Calculated properties

| Formula | Space group | System | lab value | Functional | Result |
|---|---|---|---|---|---|
| monoclinic Y₂O₃ | C2/m, No. 12 | - | Y2O3 (Ia-3): band gap 5.5 eV | HSEsol | calculated widest gap near the Fermi level 5.489 eV; calculated gap between filled and empty levels 5.489 eV |
| α-PbO | P4/nmm | sheet, 2 layers | - | DFT (r2SCAN) | electron affinity 2.09 eV |